Ta2ZnPb (Pmmm)
functional: SCAN
remark: doubtful: it includes the strain energy of another functional's geometry
formation energy from the elements: 0.42 eV atom⁻¹

trigonal PbSiCSn (P3m1)
functional: GGA-PBE
formation energy from the elements: 0.12 eV atom⁻¹

orthorhombic Ta2TiMoO8 (Imm2)
functional: GGA-PBE
formation energy from the elements: -2.57 eV atom⁻¹

orthorhombic BaYO3 (Imma)
functional: SevenNet-l3i5 (machine-learned potential)
formation energy from the elements: -2.72 eV atom⁻¹

24R-SiC (R3m)
functional: GGA-PBEsol
formation energy from the elements: -0.25 eV atom⁻¹
measured: SiC (β, cubic, F-43m): formation enthalpy -65.3 kJ/mol, or -0.338 eV/atom (298 K)

monoclinic Ir2PtNiSi4 (Pm)
functional: vdW-DF-C09
formation energy from the elements: -0.64 eV atom⁻¹

trigonal Pb2ZnS3 (P-3m1)
functional: LDA
formation energy from the elements: -0.61 eV atom⁻¹

tetragonal ordered Cd0.5Zn0.5S (P-4m2)
functional: LDA
formation energy from the elements: -0.79 eV atom⁻¹

γ-magnesium hydride (Pbcn), initial structure: Pbcn
functional: r²SCAN
formation energy from the elements: -0.26 eV atom⁻¹
measured: MgH2 (rutile-type, P42/mnm): formation enthalpy -75 kJ/mol (from dissociation enthalpy, standard pressure)

monoclinic Li3Ni4NbO8 (C2/m), magnetic ordering: ferromagnetic
functional: TPSS
remark: doubtful: it includes the strain energy of another functional's geometry
formation energy from the elements: -1.50 eV atom⁻¹

orthorhombic Ta2NbN3 (Ima2)
functional: WC
formation energy from the elements: -1.59 eV atom⁻¹

tetragonal SmMn2Si2 (I4/mmm)
functional: LAK
remark: doubtful: it includes the strain energy of another functional's geometry
formation energy from the elements: -0.23 eV atom⁻¹